Relaxed structures from a DFT study of interstitial C at the threading mixed (a+c) dislocation in AlN (P63mc)

They can include metastable forms and reference structures, such as a clean host or a free molecule. Learned potentials proposed many of the starting structures, and made any amorphous part.

The defect in the dipole's cell (Al336CN336, charge +2), relaxed in r2SCAN:
673
Lattice="18.421 -18.8895 1.8583 18.7425 18.8895 -2.6399 0 0 9.9566" pbc="T T T"
N 13.584 11.743 -1.639
N 22.898 11.657 -1.547
Al 27.478 7.244 -1.431
N 16.728 11.728 -1.429
N 19.843 11.692 -1.409
Al 25.935 9.862 -1.282
N 21.575 14.375 -1.267
N 15.419 14.476 -1.26
N 18.515 14.409 -1.209
Al 26.059 4.587 -1.065
Al 24.43 7.214 -1.094
Al 13.517 9.892 -1.097
Al 15.118 7.182 -0.98
Al 22.877 9.875 -1.003
Al 24.465 12.526 -1.023
N 20.403 17.097 -0.951
Al 23.029 4.525 -0.856
Al 18.264 7.205 -0.876
Al 21.367 7.201 -0.914
Al 16.671 9.901 -0.911
Al 19.796 9.889 -0.879
Al 15.179 12.623 -0.856
N 17.327 17.147 -0.912
Al 27.904 2.034 -0.775
Al 16.833 4.506 -0.795
Al 19.954 4.516 -0.774
Al 18.326 12.589 -0.76
Al 21.418 12.569 -0.811
Al 24.839 1.862 -0.696
Al 34.515 0.988 -0.615
Al 31.434 1.218 -0.628
Al 18.673 1.817 -0.587
Al 21.758 1.824 -0.618
Al 29.584 -0.494 -0.534
Al 17.049 15.327 -0.524
Al 20.105 15.284 -0.547
Al 26.632 -0.787 -0.431
N 31.863 4.673 -0.342
Al 18.931 18.013 -0.24
Al 9.442 0.451 -0.068
Al 33.41 3.706 -0.102
Al 28.566 -3.424 0.039
N 7.098 4.418 -0.007
Al 6.557 0.78 0.062
Al 3.505 0.87 0.076
N 30.345 -4.383 0.229
Al 13.174 -3.684 0.222
N 28.953 4.67 0.291
N 8.834 7.106 0.314
Al 5.433 3.539 0.396
N 27.425 7.264 0.448
N 10.375 4.273 0.486
N 10.397 9.923 0.492
Al 30.346 -6.33 0.559
N 8.717 -4.665 0.623
Al 8.621 3.43 0.609
N 25.89 9.889 0.602
Al 11.763 -6.372 0.693
Al 30.528 3.945 0.683
Al 7.192 6.205 0.708
N 11.964 7.12 0.672
N 7.171 -7.273 0.781
N 26.042 4.568 0.814
N 24.406 7.217 0.792
N 13.514 9.95 0.814
Al 29.002 6.428 0.859
N 15.125 7.192 0.931
N 22.846 9.893 0.889
N 24.407 12.566 0.864
Al 10.252 -9.017 0.958
Al 10.271 -3.871 0.986
N 32.694 -1.55 0.982
N 13.677 4.412 0.97
N 23.036 4.512 1.035
N 18.267 7.207 1.026
N 21.36 7.203 0.981
Al 27.464 9.02 1.023
N 16.665 9.922 0.994
N 19.777 9.905 1.019
N 15.143 12.657 1.042
N 27.957 1.968 1.105
N 16.852 4.493 1.112
N 19.97 4.505 1.125
Al 10.36 6.118 1.055
N 18.283 12.619 1.141
N 21.37 12.6 1.084
Al 8.743 -6.412 1.191
N 5.826 -4.574 1.165
N 24.867 1.834 1.201
Al 11.933 8.962 1.227
Al 32.547 -3.324 1.291
N 29.566 -0.538 1.327
N 34.529 1.037 1.292
N 31.47 1.337 1.261
N 12.501 1.612 1.329
N 15.603 1.762 1.31
N 18.697 1.8 1.315
N 21.785 1.804 1.282
Al 25.973 6.358 1.289
Al 27.606 3.761 1.364
Al 13.556 6.251 1.433
Al 24.405 8.992 1.362
Al 13.499 11.789 1.41
N 16.888 15.346 1.369
N 20.013 15.32 1.351
N 7.796 -1.967 1.498
N 20.511 -0.905 1.514
N 23.587 -0.891 1.488
N 26.637 -0.811 1.452
Al 12.159 3.436 1.545
Al 22.923 6.311 1.534
Al 15.083 9.013 1.488
Al 22.912 11.655 1.543
N 4.732 -1.834 1.614
N 11.319 -1.33 1.629
N 14.349 -0.996 1.627
N 17.431 -0.919 1.557
Al 24.603 3.646 1.621
Al 16.716 6.308 1.607
Al 19.839 6.309 1.635
Al 18.228 9.006 1.6
Al 21.334 8.99 1.557
Al 16.702 11.714 1.639
N 22.325 -14.385 1.717
N 19.207 -14.339 1.73
Al 7.387 -3.747 1.725
N 19.231 -3.614 1.737
N 22.321 -3.613 1.708
N 25.428 -3.577 1.745
Al 34.314 -0.773 1.672
Al 15.319 3.578 1.719
Al 21.542 3.615 1.741
Al 19.836 11.684 1.67
N 18.851 18.048 1.656
Al 31.314 -0.506 1.794
N 9.414 0.486 1.793
Al 26.472 1.034 1.845
Al 18.447 3.611 1.772
N 33.381 3.779 1.767
Al 15.235 14.427 1.785
Al 21.549 14.356 1.818
N 16.148 -14.276 1.881
N 20.93 -11.686 1.87
N 24.079 -11.733 1.933
N 19.425 -8.994 1.948
N 22.546 -9.018 1.927
N 17.837 -6.312 1.946
N 20.932 -6.317 1.861
N 24.056 -6.316 1.898
N 16.167 -3.636 1.85
Al 23.362 0.931 1.914
Al 29.641 1.506 1.93
Al 18.451 14.384 1.868
Al 18.856 -17.976 1.968
N 17.831 -11.648 1.963
Al 4.407 -3.642 1.989
N 28.547 -3.424 1.968
N 6.565 0.822 1.952
Al 14.124 0.831 2.006
N 3.52 0.898 1.974
Al 17.191 0.896 1.983
Al 20.272 0.909 1.96
Al 33.065 1.997 2.044
N 16.337 -8.984 2.115
N 25.69 -9.024 2.056
N 27.199 -6.262 2.07
N 13.148 -3.76 2.089
Al 28.247 -1.534 2.125
Al 20.37 17.073 2.126
Al 20.735 -15.294 2.221
N 14.762 -11.613 2.225
N 14.773 -6.344 2.169
Al 30.271 -4.283 2.247
Al 19.002 -1.803 2.193
Al 22.077 -1.793 2.158
Al 25.159 -1.74 2.151
Al 11.172 0.52 2.177
Al 17.288 17.117 2.159
Al 17.666 -15.254 2.3
Al 15.939 -1.827 2.272
Al 9.49 -1.494 2.334
Al 6.35 -1.015 2.285
N 5.456 3.577 2.303
Al 19.371 -12.58 2.448
Al 22.471 -12.617 2.426
N 13.263 -8.975 2.429
Al 17.727 -4.509 2.438
Al 20.79 -4.507 2.358
Al 23.885 -4.495 2.367
Al 12.897 -1.97 2.387
Al 3.256 -0.922 2.351
N 30.393 3.677 2.443
Al 20.976 -9.904 2.504
Al 19.394 -7.202 2.511
Al 22.491 -7.214 2.48
N 30.358 -6.162 2.47
Al 26.993 -4.432 2.457
N 8.642 3.444 2.502
Al 16.315 -12.536 2.629
N 11.72 -11.597 2.641
Al 17.894 -9.881 2.606
Al 24.095 -9.933 2.554
Al 25.624 -7.203 2.588
N 11.711 -6.342 2.572
Al 14.711 -4.554 2.639
N 7.225 6.232 2.618
Al 16.337 -7.206 2.677
Al 8.197 1.594 2.657
Al 5.118 1.745 2.666
Al 2.042 1.805 2.675
N 28.953 6.366 2.737
Al 27.233 -9.954 2.766
N 10.201 -8.994 2.839
N 10.141 -3.655 2.758
Al 31.951 4.59 2.777
Al 14.834 -9.856 2.86
Al 28.773 -7.127 2.891
N 27.42 8.986 2.905
Al 13.292 -12.476 3.01
Al 13.291 -7.208 2.993
N 10.416 6.13 2.977
N 8.685 -6.358 3.07
Al 11.699 -4.553 3.09
N 32.051 -3.509 3.051
Al 7.101 4.376 3.056
N 11.971 8.97 3.143
Al 11.784 -9.848 3.244
N 27.514 3.678 3.229
N 25.924 6.319 3.175
N 24.369 8.972 3.25
N 13.581 6.246 3.343
N 13.542 11.817 3.338
Al 10.26 -7.244 3.435
N 12.138 3.451 3.436
Al 29.072 4.632 3.407
N 22.885 6.285 3.428
Al 8.805 7.086 3.374
N 15.099 9.021 3.395
N 22.894 11.659 3.432
N 24.543 3.604 3.511
N 16.711 6.299 3.51
N 19.814 6.294 3.534
Al 27.478 7.246 3.547
N 18.223 9.011 3.502
N 21.314 8.984 3.452
Al 10.378 9.909 3.545
N 16.711 11.744 3.549
N 7.279 -3.66 3.591
N 34.212 -0.777 3.561
N 15.296 3.562 3.625
N 21.497 3.582 3.639
Al 10.412 4.29 3.568
N 19.835 11.697 3.569
Al 8.834 -4.622 3.742
N 31.281 -0.543 3.667
N 26.42 0.989 3.747
N 18.414 3.587 3.674
Al 11.944 7.116 3.732
Al 25.934 9.863 3.696
N 21.563 14.378 3.71
N 15.298 14.51 3.699
N 23.319 0.89 3.816
N 29.56 1.364 3.814
N 18.479 14.415 3.767
N 18.868 -17.949 3.869
Al 7.218 -7.251 3.88
N 4.322 -3.595 3.88
N 14.097 0.798 3.901
N 17.156 0.863 3.882
N 20.233 0.874 3.86
N 33.037 2.045 3.926
Al 26.056 4.593 3.912
Al 24.428 7.217 3.884
Al 13.507 9.92 3.859
N 28.198 -1.565 3.999
Al 13.651 4.447 4.03
Al 15.114 7.193 3.993
Al 22.875 9.876 3.975
Al 24.463 12.526 3.955
N 20.392 17.099 4.025
N 20.75 -15.267 4.124
N 18.964 -1.837 4.092
N 22.044 -1.829 4.059
N 25.135 -1.781 4.054
Al 32.614 -1.649 4.073
N 11.152 0.553 4.052
Al 23.025 4.529 4.122
Al 18.261 7.209 4.101
Al 21.365 7.204 4.064
Al 16.665 9.911 4.064
Al 19.793 9.892 4.097
Al 15.167 12.654 4.115
N 17.307 17.152 4.058
N 17.668 -15.224 4.196
N 15.899 -1.866 4.168
N 9.429 -1.384 4.236
N 6.284 -0.96 4.187
Al 27.893 2.055 4.194
Al 16.831 4.51 4.182
Al 19.951 4.518 4.203
Al 18.318 12.595 4.218
Al 21.415 12.571 4.167
N 19.37 -12.56 4.344
N 22.486 -12.591 4.329
Al 5.835 -4.594 4.265
N 17.686 -4.539 4.331
N 20.765 -4.531 4.257
N 23.878 -4.516 4.274
N 27.013 -4.441 4.35
N 12.877 -2.025 4.266
N 3.185 -0.876 4.251
Al 31.43 1.24 4.343
Al 24.827 1.877 4.28
N 20.975 -9.894 4.404
N 19.373 -7.211 4.407
N 22.492 -7.218 4.384
Al 34.504 0.987 4.366
Al 12.5 1.674 4.4
Al 15.584 1.79 4.385
Al 18.671 1.819 4.391
Al 21.753 1.826 4.36
Al 16.998 15.337 4.431
Al 20.09 15.286 4.426
N 16.295 -12.516 4.515
N 17.873 -9.875 4.498
N 24.116 -9.918 4.462
N 25.66 -7.197 4.504
N 14.65 -4.591 4.523
Al 26.586 -0.729 4.543
Al 29.561 -0.435 4.46
N 8.143 1.662 4.547
Al 17.395 -17.03 4.594
N 16.295 -7.222 4.566
Al 7.741 -2.042 4.598
Al 17.41 -0.896 4.635
Al 20.481 -0.885 4.592
Al 23.548 -0.861 4.566
N 1.987 1.845 4.573
N 5.071 1.793 4.564
N 31.866 4.675 4.639
N 14.793 -9.869 4.746
N 27.276 -9.941 4.681
Al 28.4 -3.28 4.707
Al 4.699 -1.865 4.692
Al 11.29 -1.212 4.725
Al 14.333 -0.955 4.704
Al 18.919 18.013 4.736
Al 19.248 -14.368 4.813
Al 22.348 -14.414 4.791
N 28.857 -7.082 4.829
Al 19.21 -3.597 4.817
Al 22.284 -3.593 4.784
Al 25.37 -3.541 4.819
N 13.238 -12.518 4.888
Al 20.944 -11.698 4.948
N 13.234 -7.238 4.877
Al 20.918 -6.306 4.938
Al 16.163 -3.61 4.936
Al 9.441 0.451 4.91
Al 33.411 3.708 4.879
Al 16.21 -14.309 4.973
Al 17.866 -11.66 5.05
Al 24.072 -11.747 5.003
Al 19.434 -8.992 5.029
Al 22.536 -9.018 5.002
Al 17.838 -6.299 5.03
Al 24.029 -6.304 4.968
N 11.615 -4.634 4.957
Al 6.555 0.78 5.04
N 7.097 4.418 4.971
N 11.737 -9.879 5.125
Al 25.668 -9.026 5.125
Al 27.172 -6.23 5.147
Al 3.501 0.869 5.054
Al 16.362 -8.982 5.204
Al 13.174 -3.684 5.201
Al 14.815 -11.636 5.319
N 10.201 -7.278 5.314
Al 14.793 -6.323 5.263
N 28.954 4.671 5.268
N 8.835 7.104 5.29
Al 5.431 3.538 5.374
N 27.425 7.263 5.427
Al 13.307 -8.984 5.524
N 10.373 4.272 5.463
N 10.408 9.917 5.456
N 8.716 -4.665 5.601
N 30.312 -4.084 5.638
Al 8.62 3.429 5.587
N 11.965 7.114 5.65
N 25.892 9.889 5.58
Al 11.782 -11.621 5.74
Al 11.763 -6.372 5.671
Al 30.394 -6.188 5.697
Al 30.527 3.942 5.657
Al 7.192 6.205 5.685
N 7.17 -7.272 5.759
N 26.041 4.568 5.792
Al 29.003 6.428 5.836
N 24.406 7.216 5.77
N 13.546 9.903 5.774
N 24.412 12.565 5.842
Al 10.252 -9.016 5.936
N 13.676 4.408 5.948
N 15.133 7.176 5.906
N 22.849 9.891 5.866
Al 10.27 -3.872 5.963
N 32.633 -1.593 5.979
N 23.035 4.512 6.014
Al 10.36 6.115 6.033
N 18.27 7.202 6.004
N 21.362 7.201 5.959
Al 27.466 9.02 6.001
N 16.673 9.912 5.972
N 19.782 9.902 5.996
N 15.191 12.66 6.028
N 5.822 -4.573 6.144
N 27.951 1.971 6.077
N 16.854 4.488 6.089
N 19.97 4.504 6.103
N 18.304 12.616 6.12
N 21.379 12.598 6.062
Al 8.743 -6.412 6.169
N 31.464 1.341 6.235
N 24.862 1.839 6.18
Al 11.944 8.952 6.202
Al 32.337 -3.38 6.306
N 29.545 -0.518 6.322
N 34.515 1.029 6.267
N 12.5 1.61 6.307
N 15.603 1.76 6.288
N 18.697 1.799 6.293
N 21.782 1.805 6.26
Al 27.606 3.763 6.342
Al 25.973 6.358 6.268
Al 24.408 8.991 6.34
N 20.046 15.323 6.325
N 16.982 15.357 6.333
N 26.607 -0.787 6.434
Al 13.559 6.245 6.41
Al 13.601 11.687 6.413
N 17.334 -16.998 6.49
N 7.794 -1.967 6.476
N 17.43 -0.92 6.535
N 20.508 -0.906 6.492
N 23.577 -0.889 6.465
Al 12.159 3.434 6.524
Al 22.924 6.311 6.513
Al 15.101 8.986 6.468
Al 21.338 8.987 6.535
Al 22.918 11.653 6.521
N 28.371 -3.333 6.619
N 4.728 -1.833 6.591
N 11.319 -1.331 6.606
N 14.348 -0.997 6.605
Al 34.286 -0.789 6.639
Al 24.602 3.649 6.602
Al 16.721 6.3 6.585
Al 19.841 6.307 6.613
Al 18.236 8.999 6.578
Al 16.735 11.699 6.62
Al 19.85 11.677 6.649
N 18.874 18.052 6.634
N 22.324 -14.385 6.695
N 19.206 -14.339 6.709
Al 7.385 -3.748 6.703
N 19.23 -3.614 6.716
N 22.317 -3.611 6.688
N 25.42 -3.572 6.729
Al 15.319 3.576 6.697
Al 21.541 3.615 6.719
N 33.379 3.775 6.749
N 20.93 -11.686 6.848
N 20.934 -6.317 6.839
C 29.634 -3.795 6.791
N 16.167 -3.636 6.829
Al 31.297 -0.499 6.774
N 9.413 0.485 6.772
Al 26.466 1.053 6.834
Al 18.447 3.609 6.75
Al 15.419 14.427 6.792
Al 18.504 14.383 6.843
Al 21.568 14.355 6.795
Al 18.849 -17.978 6.947
N 16.148 -14.275 6.859
N 24.08 -11.731 6.911
N 17.831 -11.648 6.941
N 19.426 -8.994 6.926
N 22.548 -9.017 6.905
N 17.837 -6.312 6.924
N 24.061 -6.313 6.874
N 6.563 0.821 6.929
Al 20.271 0.909 6.939
Al 23.359 0.933 6.894
Al 29.641 1.528 6.918
N 25.696 -9.018 7.035
Al 4.402 -3.642 6.966
Al 14.124 0.83 6.985
N 3.517 0.898 6.952
Al 17.19 0.895 6.961
Al 33.06 1.993 7.025
N 16.337 -8.984 7.093
N 14.774 -6.344 7.147
N 27.225 -6.227 7.062
N 13.148 -3.76 7.067
Al 22.072 -1.792 7.139
Al 25.144 -1.734 7.134
Al 28.204 -1.477 7.108
Al 17.322 17.121 7.136
Al 20.386 17.073 7.103
Al 20.733 -15.295 7.2
N 14.762 -11.613 7.204
Al 19.001 -1.803 7.172
Al 11.172 0.52 7.156
Al 17.664 -15.255 7.279
Al 20.789 -4.508 7.337
Al 23.88 -4.494 7.348
Al 15.938 -1.827 7.25
Al 9.489 -1.494 7.312
Al 6.349 -1.016 7.262
Al 3.252 -0.922 7.328
N 5.454 3.575 7.281
Al 19.371 -12.58 7.426
Al 22.471 -12.616 7.404
N 13.263 -8.975 7.407
Al 17.727 -4.51 7.417
Al 12.896 -1.971 7.366
N 30.386 3.664 7.419
Al 20.977 -9.903 7.483
Al 24.098 -9.93 7.532
Al 19.395 -7.202 7.489
Al 22.494 -7.213 7.458
N 11.712 -6.342 7.55
Al 26.965 -4.411 7.48
N 8.64 3.442 7.479
Al 16.315 -12.536 7.607
N 11.721 -11.596 7.619
Al 17.895 -9.88 7.585
Al 25.633 -7.196 7.563
N 30.487 -6.232 7.619
Al 14.712 -4.555 7.618
Al 8.196 1.593 7.635
Al 5.117 1.744 7.644
N 7.221 6.226 7.594
Al 27.239 -9.957 7.737
Al 16.337 -7.206 7.655
N 10.143 -3.655 7.735
Al 2.039 1.804 7.652
N 28.953 6.361 7.716
Al 14.835 -9.856 7.839
N 10.202 -8.994 7.817
Al 31.946 4.585 7.754
Al 28.8 -7.156 7.885
N 27.421 8.984 7.884
Al 13.292 -12.475 7.988
Al 13.292 -7.208 7.971
N 8.687 -6.358 8.048
Al 7.099 4.373 8.034
N 10.415 6.124 7.955
Al 11.7 -4.553 8.067
N 11.971 8.957 8.122
Al 11.785 -9.848 8.222
N 32.338 -3.451 8.181
N 27.515 3.663 8.211
N 25.926 6.314 8.154
N 24.371 8.97 8.228
N 13.584 6.24 8.321
Al 10.261 -7.245 8.413
Al 30.767 -4.454 8.372
N 12.138 3.449 8.415
Al 29.07 4.626 8.387
N 22.887 6.282 8.407
Al 8.8 7.075 8.352
N 15.106 9.002 8.38
N 21.317 8.981 8.43
N 34.256 -0.766 8.528
N 24.548 3.595 8.492
Al 10.412 4.287 8.547
N 16.714 6.293 8.49
N 19.817 6.291 8.513
N 18.228 9.004 8.48
Al 10.358 9.866 8.53
N 7.284 -3.66 8.568
N 31.31 -0.568 8.643
N 15.298 3.559 8.604
N 21.5 3.58 8.618
Al 8.837 -4.622 8.719
N 26.441 0.957 8.737
N 18.416 3.585 8.654
Al 11.945 7.108 8.711
N 18.862 -17.95 8.846
N 20.236 0.873 8.84
N 23.325 0.885 8.795
N 29.563 1.327 8.794
Al 7.22 -7.252 8.858
N 4.334 -3.595 8.857
N 14.098 0.797 8.88
N 17.158 0.862 8.86
N 33.037 2.037 8.907
N 22.052 -1.829 9.039
N 25.148 -1.79 9.033
N 28.258 -1.709 8.996
Al 32.683 -1.645 9.03
N 11.153 0.552 9.03
Al 13.653 4.444 9.01
N 20.748 -15.268 9.102
N 15.9 -1.867 9.146
N 18.968 -1.837 9.071
N 17.665 -15.227 9.174
Al 5.843 -4.595 9.242
N 20.771 -4.53 9.236
N 12.877 -2.026 9.244
N 9.431 -1.384 9.214
N 6.289 -0.959 9.165
N 3.196 -0.875 9.228
N 19.368 -12.561 9.323
N 22.484 -12.592 9.307
N 17.688 -4.539 9.31
N 23.898 -4.516 9.253
N 20.973 -9.894 9.382
N 24.112 -9.921 9.439
N 19.373 -7.211 9.385
N 22.491 -7.217 9.362
N 27.095 -4.432 9.382
Al 12.501 1.672 9.378
Al 15.585 1.788 9.364
N 16.293 -12.517 9.494
N 17.873 -9.875 9.477
N 16.295 -7.222 9.544
N 25.649 -7.202 9.473
N 14.651 -4.591 9.502
Al 23.561 -0.865 9.548
N 8.145 1.662 9.525
N 5.074 1.794 9.543
Al 17.387 -17.034 9.57
Al 7.744 -2.042 9.576
Al 17.412 -0.896 9.614
Al 20.486 -0.887 9.571
N 1.992 1.846 9.551
N 27.265 -9.963 9.654
N 14.792 -9.871 9.725
Al 4.706 -1.865 9.67
Al 11.291 -1.212 9.703
Al 14.334 -0.956 9.682
Al 19.246 -14.37 9.791
Al 22.346 -14.415 9.769
N 28.797 -7.185 9.781
Al 19.213 -3.597 9.795
Al 22.295 -3.594 9.763
Al 25.4 -3.544 9.806
N 13.236 -12.522 9.867
Al 20.942 -11.699 9.926
N 13.234 -7.239 9.855
Al 20.918 -6.306 9.916
Al 24.029 -6.306 9.947
N 11.615 -4.634 9.935
Al 16.164 -3.611 9.914
Al 16.209 -14.31 9.952
Al 24.071 -11.75 9.98
Al 17.864 -11.66 10.028
Al 19.433 -8.992 10.007
Al 22.535 -9.019 9.98
Al 17.838 -6.299 10.008
N 11.736 -9.881 10.103
Al 25.664 -9.034 10.101
Al 27.168 -6.268 10.123
Al 16.362 -8.983 10.182
Al 14.793 -6.324 10.242
Al 14.813 -11.638 10.298
N 10.202 -7.279 10.292
Al 13.306 -8.985 10.502
Al 11.78 -11.623 10.719
N 17.34 -16.996 11.466
